amorphous Ga-Zn oxide (Ga:Zn = 1:1), O atom (bonded to 1 Ga and 2 Zn at 1.83 to 1.99 Å) (the higher in coupling of 2 such), defect-free, quenched sample 7; r2SCAN (remark: such values missed their lab check; a learned potential made the glass); ¹⁷O QCC (C_Q) 3.90 MHz; EFG asymmetry parameter η 0.28
amorphous In-Zn mixed oxide with a molar In-to-Zn ratio of 2:1, O atom (bonded to 3 In and 1 Zn; 3.14 Å from the defect) at interstitial H (charge +1; as a hydroxyl; nearest metals Zn at 2.4 Å, In at 2.6 Å, In at 2.8 Å, In at 2.8 Å and In at 3.4 Å); r2SCAN (remark: such values missed their lab check; a learned potential made the glass; includes a lasting rearrangement of the glass; the sign means little, as η is near 1); ¹⁷O QCC (C_Q) 3.42 MHz; EFG asymmetry parameter η 0.91
amorphous Ga-Zn mixed oxide with a molar Ga-to-Zn ratio of 5:1, O atom (bonded to 1 Ga and 2 Zn; 3.59 Å from the defect) at interstitial H (charge -1; as H on metal; nearest metals Ga at 1.5 Å, Zn at 2.2 Å, Ga at 2.7 Å, Ga at 3.0 Å and Ga at 3.3 Å); HSE06 on r²SCAN geometries (remark: such values missed their lab check; a learned potential made the glass; usually not the lowest form at this charge; includes a lasting rearrangement of the glass); ¹⁷O QCC (C_Q) 5.44 MHz
amorphous mixed oxide of indium, gallium and zinc in the atomic proportions 5:1:6, O atom (bonded to 1 Ga and 3 Zn; to 1 Ga and 2 Zn without the defect; 2.56 Å from the defect) at an O vacancy holding one H (charge -1; as H on metal; the missing O was bonded to 1 In, 1 Ga and 2 Zn; nearest metals Ga at 1.5 Å, Zn at 1.9 Å, In at 2.0 Å, Zn at 2.7 Å and Zn at 2.8 Å); HSE06 on r²SCAN geometries (remark: such values missed their lab check; a learned potential made the glass; it may ionize in a larger cell; metals trap two of the electrons, and in HSE06 such forms are almost never as stable as charge +1); ¹⁷O QCC (C_Q) -1.72 MHz
amorphous mixed oxide of indium, gallium and zinc in the atomic proportions 10:1:1, O atom (bonded to 3 In and 1 Zn; 2.75 Å from the defect) at an O vacancy holding one H (charge +1; as H on metal; the missing O was bonded to 1 In, 1 Ga and 1 Zn; nearest metals Ga at 1.8 Å, Zn at 2.0 Å, In at 2.2 Å, In at 3.3 Å and In at 3.7 Å); HSE06 on r²SCAN geometries (remark: such values missed their lab check; a learned potential made the glass; the structure isn't a minimum in HSE06; the sign means little, as η is near 1); ¹⁷O QCC (C_Q) 2.08 MHz
amorphous mixed oxide of indium, gallium and zinc in the atomic proportions 1:4:1, O atom (bonded to 2 Ga and 1 Zn; 3.80 Å from the defect) at interstitial H (charge +1; as a hydroxyl; nearest metals Zn at 2.5 Å, Ga at 2.6 Å, In at 2.6 Å, Ga at 2.8 Å and Ga at 2.8 Å); LAK on r²SCAN geometries (remark: such values missed their lab check; a learned potential made the glass; includes a lasting rearrangement of the glass); ¹⁷O QCC (C_Q) 4.95 MHz
amorphous In-Zn mixed oxide with a molar In-to-Zn ratio of 1:3, O atom (bonded to 3 In and 1 Zn at 2.10 to 2.26 Å), pristine structure from quench run 5; r2SCAN (remark: such values missed their lab check; a learned potential made the glass); ¹⁷O QCC (C_Q) -2.05 MHz; EFG asymmetry parameter η 0.43
amorphous In-Ga mixed oxide with a molar In-to-Ga ratio of 2:1, O atom (bonded to 3 In at 2.08 to 2.18 Å), pristine structure from quench run 7; r2SCAN (remark: such values missed their lab check; a learned potential made the glass); ¹⁷O QCC (C_Q) 2.47 MHz; EFG asymmetry parameter η 0.88